Calculated properties

Crystal	Symmetry	Method	Wavelength (dip in reflectance) [nm]	Reflectance (dip in reflectance) [%]
spinel trinickel tetrasulfide	-	r2SCAN	490	42
MnNi2Cu	No. 123	r2SCAN	390	54
LaIr2GaSi	No. 129	r2SCAN	600	44
LaRu2Ga5	Immm	r2SCAN	410	39
PdZr2Te4	No. 12	r2SCAN+rVV10	440	34
Ti4GaC2Bi	No. 187	r2SCAN	470	41
SrCa4Au5	P4/mmm	r2SCAN	520	32
Sr2MgGa4Sn3	No. 115	r2SCAN	490	58